| crystal | symmetry | case | theory | theoretical band gap E_g [eV] |
|---|---|---|---|---|
| ScW7 | P4/mmm | - | r²SCAN | 0.00 |
| tetragonal MgGa2SiAs4 | I-42m | - | HSE06 | 1.61 |
| orthorhombic MgW2O6 | Pbcn | - | r2SCAN+U | 1.75 |
| monoclinic PtAlCrSe4 | P2_1/m | - | r2SCAN+rVV10 | 0.57 |
| Y4Si7 | C2 | no spin | r²SCAN | 0.00 |
| tetragonal Cs2Se | P4_2/mnm | - | HSE06 | 1.81 |
| monoclinic Nb2O3I4 | C2/c | - | DD-r2SCANH with spin-orbit coupling | 1.69 |
| orthorhombic YPd3Bi3 | Pmm2 | - | r2SCAN+rVV10 | 0.00 |